Calculated properties

When a H(i) center in cuprite (dicopper oxide) (charge state 0, D2d symmetry) is calculated with PBEsol at r2SCAN's lattice, the average distance between the defect H atom and 4 neighboring Cu atoms is 1.817 Å.